When the etch reaction MgCl2(s) + 2 NH3(g) → Mg(NH2)2(g) + 2 HCl(g) of bulk crystalline MgCl2 (R-3m) is calculated with rev-vdW-DF2//r²SCAN+rVV10 (remark: only r2SCAN+rVV10 has a lab check's verdict), the overall reaction energy per atom removed is 5.30 eV.
When the product complex of the gas-phase silylation Ta((CH3)3CN)(N(CH3)2)3 + SiH4 → Ta((CH3)3CN)(N(CH3)2)2(SiH3) + HN(CH3)2 (spin singlet) is calculated with r²SCAN-D4//ωB97X-D3(BJ) (remark: not checked against measurements), the enthalpy at 298 K relative to the separated reactants is 16.4 kJ/mol.
When a H–C defect pair (H_i–C_i) in Si (most favourable atomic arrangement for each defect charge) is calculated with DFT-HSE06, the lowest principal value of the elastic dipole (positive if it expands the crystal) (charge +1, Fermi level at the valence band top) is -2.6 eV, the middle principal value of the elastic dipole (positive if it expands the crystal) (charge +1, Fermi level at the valence band top) is 6.9 eV and the highest principal value of the elastic dipole (positive if it expands the crystal) (charge +1, Fermi level at the valence band top) is 15.5 eV.
We ran transition-state theory with Eckart tunneling on r²SCAN-D4//ωB97X-D3(BJ) on the gas-phase protolysis AlH(CH3)2 + HCOOH → Al(HCOO)(CH3)2 + H2 (remark: the same calculation in ωB97M-V missed its lab check on rates; in ωB97M-V at 300 °C it's limited by collisions, so only an upper bound; part of the path wasn't followed, so the barrier may be higher; overstated, as the saddle lies below the reactants) and found that its log10 of the rate constant in cm³ molecule⁻¹ s⁻¹ (100 °C, high-pressure limit) is -9.4, its log10 of the rate constant in cm³ molecule⁻¹ s⁻¹ (200 °C, high-pressure limit) is -9.3, its log10 of the rate constant in cm³ molecule⁻¹ s⁻¹ (300 °C, high-pressure limit) is -9.3 and its log10 of the rate constant in cm³ molecule⁻¹ s⁻¹ (400 °C, high-pressure limit) is -9.2.